| Compound | Space group | System | Theory | Calculated band gap [eV] | measured |
|---|---|---|---|---|---|
| CoAgAl₂ | P3m1, no. 156 | on the lattice of CoCuAl2 | PBEsol | 0.00 | - |
| Li₂Be₂CSe | P4mm, no. 99 | on the lattice of Li2Be2CTe | RPBE | 0.83 | - |
| ordered Nb₀.₂₅Ta₀.₇₅O₂ | C2/m, no. 12 | - | PBE | 0.00 | - |
| Ti₃TaNb₄Ru₈ | P4mm, no. 99 | - | PBE | 0.00 | - |
| ScSi₂NbO₈ | I4̄m2, no. 119 | +3.6% biaxial strain in the (001) plane | RPBE | 2.56 | - |
| GaInO₃ | R3c, no. 161 | - | PBE | 1.45 | GaInO3 (β-Ga2O3 type, C2/m): band gap = 3.3 eV (approximate) |
| BaPd2SbBi | Pmm2 | - | WC | 0.00 | - |
| Ag₂MgC₂O₆ | R3̄, no. 148 | - | HSE06 | 3.23 | - |
| Pd2GeSi | Pmc21 | - | WC | 0.00 | - |
| H₂ZnO₂ | - | 2D form, +1% biaxial strain in its plane | HSE06 | 3.93 | - |
| W₃MoSe₂Te₆ | Pm, no. 6 | -4.5% biaxial strain in the (001) plane | r2SCAN+D3(BJ) | 0.00 | - |
| Sr2HgGa2O6 | R-3m | on the lattice of Ba2HgGa2O6 | PBE+D3 | 0.64 | - |